Simulation summary

Q: What does PBE give for LiFe6Ge3Si [R3m] (-3.6% uniaxial strain along [0001], other dimensions held) (remark: doubtful)?
A: The E(ε) − E(0) is 12.78 meV/atom.

Q: What does PBEsol give for Ge4S2SeTe [Cm, #8] (uniaxial strain ∥ [001]: +3%)?
A: The E(ε) − E(0) is 2.674 meV/atom and the stress along the uniaxial loading direction (positive for tension) is -0.489 GPa.